First-principles data

Compound  Space group  Functional  Remark  Result
InGa2AlSb4 (indium gallium aluminum antimonide)  I-42m  r2SCAN+SOC  -  enthalpy of formation -0.2 eV per atom
intermetallic YPtNi  Imma  r2SCAN+rVV10  doubtful: the average over energy may be far from the value at the Fermi level itself, and can even change the other way  density of states N(E) averaged over approximately EF ± 0.2 eV 0.494 states/eV per atom